Calculated properties

| Crystal | System | Method | Result |
|---|---|---|---|
| gaseous ScCl2 | name: scandium dichloride | ωB97M-V without VV10//ωB97X-D3(BJ) | dipole moment 0.05 D |
| gaseous Si(OMe)3(OiPr) | - | PBE0-D3(BJ) | dipole moment 0.26 D; HOMO energy -8.03 eV; calculated HOMO-LUMO gap 7.88 eV; zero-point energy 599.5 kJ/mol; standard entropy at 298 K 532 J/(mol K); harmonic wavenumber of the strongest infrared band 1153 cm-1 |
| gaseous SiH2(OMe) | name: dihydrido(methoxo)silicon | ωB97M-V without VV10//ωB97X-D3(BJ) | dipole moment 1.24 D |
| an isolated pair of neutral In and W atoms | lowest electronic state found, positive if the W end is positive | scalar-relativistic r²SCAN | dipole moment (1.5 Å apart) 2.79 D; dipole moment (1.6 Å apart) 2.39 D; dipole moment (1.8 Å apart) 1.54 D; dipole moment (2 Å apart) 0.99 D; dipole moment (2.2 Å apart) 1.08 D; dipole moment (2.4 Å apart) 0.35 D |
| gaseous Si(NMe2)3(OSiMe3) | - | PBE0-D3(BJ) | dipole moment 0.54 D; HOMO energy -5.89 eV; calculated HOMO-LUMO gap 5.59 eV; zero-point energy 959.5 kJ/mol; standard entropy at 298 K 664 J/(mol K); harmonic wavenumber of the strongest infrared band 1071 cm-1 |
| gaseous TiC14H27N3, the monomer of Ti2(C10H15N)2(NMe2)4 (C10H15N has SMILES [N-2]C12CC3CC(CC(C3)C1)C2) | from the crystal with space group P21/c, 2 formula units per primitive cell | rev-vdW-DF2 | dipole moment 2.17 D |
| an isolated pair of neutral C and Ne atoms | lowest electronic state found, positive if the Ne end is positive | scalar-relativistic r²SCAN | dipole moment (0.07 Å apart) -0.59 D; dipole moment (0.1 Å apart) -1.03 D; dipole moment (0.125 Å apart) -1.36 D; dipole moment (0.15 Å apart) -1.63 D; dipole moment (0.2 Å apart) -2.07 D; dipole moment (0.25 Å apart) -2.24 D |
| gaseous PCl4 | - | PBE0-D3(BJ) | dipole moment 0.68 D; HOMO energy -6.89 eV; calculated HOMO-LUMO gap 2.85 eV; zero-point energy 15.8 kJ/mol; standard entropy at 298 K 362 J/(mol K); harmonic wavenumber of the strongest infrared band 399 cm-1 |